Formula	Space group	System	Theory	Calculated band gap [eV]
cubic PbTiO<sub>3</sub>	Pm-3m	on the lattice of PbHfO3	PBEsol	1.65
spinel Co<sub>2</sub>SiO<sub>4</sub>	-	-2% uniaxial strain along [001]	PBE	0.00